Simulation summary

formula  symmetry  system  theory  remark  result
Nd4Ni2PbSb3  R3m  -  DFT-r2SCAN  -  volume 27.3 Å³/atom
Si: the Si(001) surface with 2 As, 1 P and 1 H added, structure 6ce82b  -  -  Ours   (PBEsol)  -  E − E_start -3.36 eV
hexagonal SiAs₂O₇  P6₃/m, #176  -  DFT-r2SCAN  -  volume 12.8 Å³/atom
MgPt2TiO4  C2/m  -  DFT-r2SCAN  -  E_f -2.06 eV atom⁻¹
rhombohedral HgCs  R3̄m, #166  -  r2SCAN+rVV10  -  volume 54.8 Å³/atom
rhombohedral LaHCl  R3̄m, #166  -  r2SCAN+rVV10  -  volume 22.2 Å³/atom
Be4TeSe3  R3m  -  vdW-DF-cx  -  volume 18.5 Å³/atom
Nb- and Re-doped MoS₂ (N_Nb = 10^20 cm⁻³, N_Re = 10^19.8 cm⁻³, T_growth = 900 °C, anion share = 0.75)  -  -  VASP (PBEsol)  -  log₁₀(p/cm⁻³) 19.55; log10 dopant solubility [cm^-3] 20.85; chemical-potential supersaturation -0.502 eV
hexagonal GaMg₂(101̄0) surface  P6̄2c, #190  -  DFT-r2SCAN  -  WF 3.90 eV
Ge3Ir2Te3  R-3  -  DFT-r2SCAN  -  computed minimum direct band gap 0.86 eV
boron-doped silicon grown at 450 °C with a dopant concentration of 10^18.7 cm⁻³  -  -  VASP (PBEsol with hybrid band edges)  an upper limit  log₁₀ of the concentration of compensating charges in cm⁻³ 12
GaN: the GaN(10−10) surface with 2 Cl and 1 H added, structure 4b3977  -  -  Ours   (PBEsol)  -  E − E_start 0.27 eV
monoclinic BiPt₁₁(001) surface  C2/m, #12  -  r2SCAN+rVV10  -  surface formation energy 1.10 J/m2
Tl2ZrF6  P-3m1  -  DFT-r2SCAN  -  net spin moment 0.00 Bohr magnetons per atom
orthorhombic IrDyGe₂(105) surface  Immm, #71  -  RPBE  -  ΔE_H (RPBE) -0.26 eV; energy of adsorption of CH₃ (GGA-RPBE) 0.58 eV; ΔE(*H) − ΔE(*CH₃) (GGA-RPBE) -0.83 eV
Ni Σ5(310) grain boundary co-doped with B and Nb  -  -  Ours   (PBE)  -  interfacial separation energy 4.45 J/m2; energy change on solute segregation -1.17 eV per solute; solute embrittlement potency (EP) -0.554 eV per solute
TiC/HfO₂ (1.8 nm)/SiO₂ (0.77 nm) with 1 N in the oxygen plane and 4 Hf in the contact plane  -  -  PBEsol interface lineup with HSE06 oxide band edges  -  effective work function (EWF) 3.83 eV
monoclinic NbO₅As  C2, #5  -  r2SCAN+D4  -  net spin moment 0.00 Bohr magnetons per atom
monoclinic AlInS₃  C2/m, #12  -  DFT-r2SCAN  -  E_f -1.00 eV atom⁻¹
CuI–10% CuBr solid solution with 10^15 cm⁻³ S doping, grown at 180 °C (anion share 1)  -  -  VASP (PBEsol with hybrid band edges)  -  log₁₀(p/cm⁻³) 18.80; acceptor level E_A 0.354 eV; log₁₀ of the concentration of compensating charges in cm⁻³ 16.06; log10 dopant solubility [cm^-3] 17.51; chemical-potential supersaturation -0.118 eV
Tl2O2(CO3)  Cmcm  (001) surface  r2SCAN+rVV10  -  surface formation energy 0.94 J/m2
400 nm Ga₁₄In₂₂N₃₆ layer (doping level 1E17/cm³) containing Ca impurities  -  -  VASP (PBE+U)  -  defect level position above E_v 0.4379 eV; log₁₀ τ_SRH -8.84 s; OCV 0.890 V; log10 of the dark current per unit area -15.2 A/cm²
tetragonal Ni₂CeGe₂  P4/nmm, #129  no spin  DFT-r2SCAN  -  ρ_calc 8.27 g/cm3; atomisation energy per atom 4.90 eV atom⁻¹; electronic DOS g(E_F) 0.757 per eV per atom
Ru: the Ru(0001) surface with 1 C, 2 N and 2 H added, structure 47ab8d  -  -  Ours   (PBEsol)  -  E − E_start -0.25 eV
tetragonal Ga₂Sc₂Ba(112) surface  I4/mmm, #139  -  DFT-PBE  -  surface formation energy 0.81 J/m2
Pb2CrO5  C2/m  (110) surface, no spin  r2SCAN+rVV10  -  surface formation energy 0.45 J/m2
SnSe–35% SnS solid solution with 10^19.86 cm⁻³ Na doping, grown at 480 °C (anion share 1)  -  -  Ours   (r2SCAN)  in holes, at the solubility limit  log₁₀(doping limit/cm⁻³) 20.39
α-Pd₃Mg  -  -  DFT-r2SCAN  -  ρ_calc 9.40 g/cm3; energy relative to competing phases -9 meV/atom; atomisation energy per atom 3.97 eV atom⁻¹; electronic DOS g(E_F) 0.93 per eV per atom
triclinic Mo₂O₅Cl₂  P1̄, #2  -  r2SCAN+D4  -  volume 17.2 Å³/atom
monoclinic Zn₂Ba₂ClF₇  P2₁/m, #11  -  r2SCAN+U, scaled to measurement  -  Mn²⁺ luminescence energy from r2SCAN+U 1.93 eV
LuInSe2  R-3m  (0001) surface  r2SCAN+rVV10  -  surface formation energy 0.23 J/m2
tetragonal LiCs₄SiO₄  I4̄, #82  -  DFT-PBE  -  volume 46.6 Å³/atom